Simulation summary

compound, symmetry, method, average effective mass of holes [m_0]
zinc-blende AlN, -, "r2SCAN, averaged at 300 K", 1.38
Zn3BeTe4, P-43m, "r2SCAN, averaged at 300 K", 0.53